| Formula | Space group | System | Functional | Result |
|---|---|---|---|---|
| AlCuAu2Te4 | P1, No. 1 | - | rev-vdW-DF2 | calculated band gap 0.00 eV |
| Ni3Pt4W2 | C2/m, No. 12 | ε_[100] = -2.4%, uniaxial | HSE | density of states within about 0.2 eV of the Fermi level 0.346 states/eV per atom |